Computed values

The recoil ejection of F from the surface of fluorinated (-111) surface of monoclinic HfO2 with 18.3 fluorine atoms per square nanometer (F on top of the slab with 1 F-Hf bond to the surface, kicked 25° off the outward normal along a random unobstructed azimuth, 1.31 nm² lateral cell, 0 K) was studied in RPBE on r2SCAN geometries (remark: not checked against measurements), where its unrelaxed removal energy of neutral F (all atoms fixed) equals 6.79 eV.